DFT results

When NbMo4Co (space group F-43m) is calculated with DFT (LDA) (remark: not the ground state; doubtful: it includes the strain energy of another functional's geometry), the formation energy is 0.46 eV/atom.
When In8Ge3 (space group C2/m, No. 12) ((001) plane strained biaxially by +3.6%, remaining dimensions unchanged) is calculated with BEEF-vdW (remark: doubtful), the density of states within about 0.4 eV of the Fermi level is 0.483 states/eV per atom.
We ran DFT-PBEsol on Ag3In2Sn2 (space group I4mm, No. 107) and found that its lattice constant a is 3.362 Å, its lattice constant c is 26.59 Å, its density is 8.739 g/cm³, its mean distance to the nearest neighbour is 2.969 Å, its shortest distance from Ag to its first shell of neighbours is 2.818 Å and its longest distance from Ag to its first shell of neighbours is 3.651 Å.
When InFeGaF6 (space group C2, No. 5) (parallel spin alignment) is calculated with PBEsol+U (remark: doubtful: the cell isn't fully relaxed), the volume is 16.2 Å³/atom.